First-principles data

Zr₂HfSe₆ [No. 163], (0001) biaxial strain, ε = +2% by HSE06+D3(BJ) -> calculated VBM–CBM gap 1.09 eV
MnVLaP₂ [No. 119] by PET-OMat-S (machine-learned potential) -> E_form -0.97 eV per atom
Pd₂ZrMg [No. 194] by r2SCAN meta-GGA -> bulk modulus B 128 GPa
Au₉MnHf₂ [No. 123], same cell size and shape as Nb₂MnAu₉ by DFT-LDA -> net magnetization 0.38 μ_B/atom
IrRhMo₄WTa [No. 25] by MACE-MPA-0 (machine-learned potential) -> bulk modulus B 285 GPa
L12 titanium trialuminide [No. 221] by PBEsol+DMFT -> maximum long-time d-shell magnetic moment in the paramagnetic phase 0.170 μB, largest instantaneous d-shell moment m_inst 1.655 μB, m*/m_band 1.130
ordered Hf₂.₅Zr₀.₅Se₄ [No. 1], uniaxial strain ∥ [001]: +1% by DFT-LDA -> calculated VBM–CBM gap 0.00 eV
VPt5Ag2 [I4/mmm] by DFT (PBEsol) -> average DOS within approximately ±0.2 eV of the Fermi level 1.066 states/eV per atom, G_VRH 79.73 GPa, VRH Young's modulus 213.6 GPa, C11 311.8 GPa, C12 189.7 GPa, C13 178.3 GPa
Al₂AgS₄ [No. 111] by MACE-MPA-0 (machine-learned potential) -> lowest q = 0 optical phonon frequency ν_opt (minus sign if imaginary) 65.55 cm-1
CuLuO₃ [No. 57], +1.5% [010]/[001] shear strain by DFT (PBEsol) -> optical absorption threshold at 10 per micron 1.274 eV, reflectance at 589 nm 33.12 %, n(589 nm) 2.287, optical constant k at λ = 589 nm 1.695, n(193 nm) 2.147, optical constant k at λ = 193 nm 0.681
K₃SiF₇ [No. 127] by HSE06@PBE -> calculated lowest direct bandgap 8.552 eV
Co₂CaO₃ [No. 65] by r2SCAN meta-GGA -> net magnetization 0.60 μ_B/atom
Cu₂AgFrS₂ [No. 12], C2/m ordered phase, 33% dissimilar pairs by DFT (PBEsol) -> total energy minus that of the C2/m configuration in which 67% of pairs are unlike 8.562 meV per atom
ordered Cd₀.₅Hg₀.₅S₀.₅Se₀.₅ [No. 17] by revTPSS (remark: doubtful: it includes the strain energy of another functional's geometry) -> relative energy vs. Pmm2 ordering -0.067 meV per atom
Ga₃TiZr₂ [No. 123] by DFT (PBEsol) -> average DOS within approximately ±0.2 eV of the Fermi level 0.960 states/eV per atom
V₂HfSSe₅ [No. 156], same cell size and shape as HfZr₂SSe₅ by r2SCAN+D3(BJ) -> average DOS within approximately ±0.2 eV of the Fermi level 0.507 states/eV per atom, spin polarization around the Fermi energy 76.12 %, highest spin magnetic moment among all atomic sites 1.583 μB